Computed values

monoclinic SnV4O12 [C2] / r²SCAN / highest infrared-active longitudinal optical mode frequency: 1075 cm⁻¹
monoclinic MnFeSi2O6 [C2/c], 600 K / r²SCAN+U / median mean free path of heat carriers: 4.4 nm / median velocity of the phonons responsible for heat conduction: 3.1 km s⁻¹ / thermal-conductivity-weighted median phonon lifetime: 1.5 ps